DFT results

Crystal  Symmetry  Case  Functional  Remark  Result
isolated Ir adatom on Mo(110) with a 0.5 ML (2×1) overlayer of O occupying threefold hollow sites  -  -  r2SCAN+rVV10  the adatom is metastable, as it's lower once it enters or rearranges the surface  distance to the nearest Mo atom (at its lowest site) 2.35 Å; height above the clean surface's outermost atom (at its lowest site) 0.65 Å; Bader charge (at its lowest site) -0.57 e; magnitude of its Hirshfeld spin moment (at its lowest site) 0.00 μB
gas-phase dissociative ionization e⁻ + IrH(chd) → Ir(chd)⁺ + H + 2 e⁻  -  chd: 1,3-cyclohexadiene  PBE0-D3(BJ)//ωB97X-D3(BJ)  not checked against measurements  thermochemical threshold energy at 0 K 9.72 eV
CH4* → CH3* + H* on Co/Si-terminated CoSi(100)  -  -  RPBE//rev-vdW-DF2  not checked against measurements  reaction energy (each species adsorbed separately) 0.34 eV
alpha-germanium telluride  R3m  In at the Ge position (InGe)  r2SCAN+rVV10  -  distance from the In atom to its nearest neighbour, Te (charge -1) 3.04 Å; displacement of the In atom from the lattice site (charge -1) 0.13 Å
the reaction Ni(iPr-dad)2* + O* → Ni(CH3CH(CH3)NCHCHNC(CH3)CH3)(iPr-dad)* + OH* on Ni(111)  -  iPr-dad: 1,4-diisopropyl-1,4-diazabutadiene  harmonic transition-state theory on RPBE//rev-vdW-DF2  -  log10 of the backward rate constant in s⁻¹ (300 °C, per site at unit coverages) -3.4
interstitial C at the coincidence interface of tetragonal MoSi2(110) with two sheets of graphene  -  one solute per 0.71 nm² of interface, 4:13 surface-cell match, rotation angle 13.9°, graphene under 2.1% and 1.8% in-plane strain  rev-vdW-DF2  the same calculation in r2SCAN missed its lab check; an idealized interface, with no sites tried inside the graphene  Rice-Wang change in the work of separation per solute atom (negative if embrittling) (solute on the graphene fracture surface) 5.55 eV
alpha-silicon nitride  -  Fe at the Si position (FeSi), at the 6c position, 4 × N at ⟨d⟩ = 1.74 Å, Δμ = 0 for every species exchanged, relative to its elemental phase  rev-vdW-DF2 with HSE06 band edges  not checked against measurements  formation energy with Fermi level in mid gap 3.85 eV; most stable charge with Fermi level in mid gap -1 e
gas-phase dissociative ionization e⁻ + HfEtCl3 → HfEtCl2⁺ (rearranged) + Cl + 2 e⁻  -  -  PBE0-D3(BJ)//ωB97X-D3(BJ)  not checked against measurements  thermochemical threshold energy at 0 K 12.08 eV
Si–N bond-breaking reaction between H3PO4 and SiF3-N(SiH3)2 (silicon nitride in the cluster approximation) under aqueous conditions  -  explicit solvation by 3 further H2O, 1 mol dm⁻³ etchant, by an associative mechanism  DLPNO-CCSD(T)/CBS//B3LYP-D4 plus ωB97M-V/SMD solvation  this method missed its lab check; ωB97M-V's Si-N barriers are far below those from measured etch rates  Gibbs energy barrier at 25 °C (largest rise from the reactants or any minimum reached first) 60.4 kJ/mol; log10 of the Eyring rate per bond in s⁻¹ (25 °C, 1 mol/L of etchant) 2.2
AlMe2Cl adsorbed on fluorinated bixbyite Y2O3(111), with 9.3 F per nm²  -  undissociated, 0.52 molecules/nm²  rev-vdW-DF2//r2SCAN+rVV10  not checked against measurements; one of several forms of this termination; counts from the monomer, though the vapour can be largely dimers  adsorption energy (negative if bound) -2.26 eV
a-HfO2 with an OH site density of 6.7 sites/nm²  -  inhibitor layer of benzaldehyde (bound by benzaldehyde → benzaldehyde*), lateral cell area: 1.19 nm²  rev-vdW-DF2//r2SCAN+rVV10  r2SCAN+rVV10 missed its lab check on layers' densities and losses; one more molecule would fit; one patch of a glass that a learned potential made; this layer may not form  saturation coverage (until sites run out or further molecules gain over 0.5 eV less than the first) 1.7 molecules per nm²
ionization of [YCl(H2O)7]²⁺ in water to H⁺ and the conjugate base [YCl(OH)(H2O)6]⁺  -  -  ωB97M-V/C-PCM//B3LYP-D4 with no outer waters and a literature proton hydration energy  the same calculation in ωB97M-V/SMD missed its lab check  pKa at 25 °C 3.3
amorphous In-Zn oxide (In:Zn = 1:5)  -  Zn atom (bonded to 5 O; to 4 O without the defect; 3.62 Å from the defect) at an O vacancy holding one H (charge +1; as H on metal; the missing O was bonded to 4 Zn; nearest metals Zn at 2.0 Å, Zn at 2.1 Å, Zn at 2.2 Å, Zn at 2.6 Å and Zn at 3.6 Å)  HSE06 on r2SCAN geometries  such values missed their lab check; a learned potential made the glass; includes a lasting rearrangement of the glass  quadrupole coupling C_Q of ⁶⁷Zn -14.9 MHz
AlIr  Pm-3m  cleavage on the (100) plane, interlayer spacing 1.50 Å at the cut, Al termination on one face and Ir on the other  r2SCAN  -  traction (at a rigid opening of 1.05 Å) 33.0 GPa; traction (at a rigid opening of 1.4 Å) 26.1 GPa; traction (at a rigid opening of 1.9 Å) 17.2 GPa; traction (at a rigid opening of 2.6 Å) 8.94 GPa; traction (at a rigid opening of 3.6 Å) 2.85 GPa
diamond cubic silicon  Fd-3m  pair made of a substitutional Se atom and a substitutional B atom (SeSi–BSi), charge +1, C3v symmetry, local vibrational mode: the only one, 2-fold degenerate  r2SCAN  -  share of the mode's kinetic energy (on the defect's B) 0.79; share of the mode's kinetic energy (on a Si 2.07 Å from the defect's B, the highest in share of 3 such) 0.07; share of the mode's kinetic energy (on a Si 2.07 Å from the defect's B, the 2nd highest in share of 3 such) 0.07; share of the mode's kinetic energy (on a Si 2.07 Å from the defect's B, the 3rd highest in share of 3 such) 0.07
the reaction Ru(acac)2(CO)2(g) + SiH3CH3(g) → RuSi(s) + 7/5 CH2CCCCH2(g) + 6 CO(g) + 36/5 H2(g)  -  acac: acetylacetonate  ωB97M-V with measured sublimation enthalpies and rev-vdW-DF2's formation energy of the solid  this method missed its lab check  reaction enthalpy at 298 K 10.35 eV
HfCl4 adsorbed on AlN(10-10), with one NH2 on each top Al and one H on each top N  -  coverage 1.08 per nm², intact  RPBE-D3//r2SCAN+rVV10  not checked against measurements  adsorption energy (negative if bound) -1.98 eV
α-cristobalite SiO2(101) with 4.9 single silanols per nm²  -  reaction O-SiMe3* + AlCl3 → O-AlCl2* + SiMe3Cl (inhibitor's displacement; following O-H* + SiMe3(NMe2) → O-SiMe3* + HNMe2; the grafted Si is bonded to one O of the surface), 1.63 nm² cell  RPBE//r2SCAN+rVV10  not checked against measurements; other bonds change too  reaction energy (from the separated reactants to the separated products) -0.57 eV; reaction energy (from the separated reactants to the adsorbed products, before desorption) -0.37 eV; desorption energy of the gaseous product -0.21 eV
gas-phase reaction ReO3(OiPr) → ReO3(OH) + propene  -  -  r2SCAN-D4//PBE0-D3(BJ)  not checked against measurements  reaction enthalpy at 298 K 88.6 kJ/mol
Ni5P3Sr  Cmcm  crystal structure from r2SCAN, cell edges a, c, b in order of increasing length  r2SCAN + Boltzmann transport with a constant mean free path  this method missed its lab check; a component's sign depends on the scattering that is assumed; the bands' parts of the mean Hall coefficient nearly cancel, so unequal scattering could change even its sign  ordinary weak-field Hall coefficient at 295 K (negative if electron-like) (field along a) 0.712 ×10⁻¹⁰ m³/C; ordinary weak-field Hall coefficient at 295 K (negative if electron-like) (field along b) -0.916 ×10⁻¹⁰ m³/C; ordinary weak-field Hall coefficient at 295 K (negative if electron-like) (field along c) 2.70 ×10⁻¹⁰ m³/C; ordinary weak-field Hall coefficient at 295 K (negative if electron-like) (averaged over directions) 0.831 ×10⁻¹⁰ m³/C
2H-tungsten disulfide  -  pair made of a H interstitial and a S-site vacancy (H_i–V_S), 2H polytype, at the measured lattice, charge +1, C3v symmetry, local vibrational mode: the highest of 2  RPBE  -  harmonic wavenumber 1084 cm-1
a-InGaZnO4 obtained at a quenching rate of 3 K ps⁻¹  -  H atom (of a hydroxyl; nearest O at 0.967 and 2.33 Å; its O has Ga at 1.91 Å (which has 5 O), In at 2.31 Å (3 O)) at interstitial H (charge -1; as a hydroxyl; nearest metals Ga at 2.4 Å, In at 2.6 Å, Ga at 2.7 Å, Ga at 2.9 Å and Zn at 3.1 Å)  r2SCAN  such values missed their lab check, which had only other elements; a learned potential made the glass; metals trap two of the electrons, and in HSE06 such forms are almost never as stable as charge +1  quadrupole coupling C_Q of ²H 0.298 MHz; field-gradient asymmetry η 0.07
Σ21 (4-21)[11-2] symmetric tilt grain boundary in rock-salt TiN  -  -  LAK + Landauer transport  the same calculation in r2SCAN missed its lab check on pure metals' clean boundaries  specific resistance 1.75 fΩ m²; mean electron reflection probability 68.7 %; Landauer conductance per area 0.3918 ×10¹⁵ S/m²
m-ZrO2(-111) hydroxylated with 4.5 bridging OH nm⁻²  -  reaction OH* + BuSH → SBu* + H2O (BuSH = butanethiol), lateral cell area: 1.33 nm²  optB88-vdW//r2SCAN+rVV10  not checked against measurements  reaction energy (from the separated reactants to the adsorbed products) -1.24 eV; reaction energy (from the separated reactants to the separated products) -0.18 eV; desorption energy of the gaseous product 1.06 eV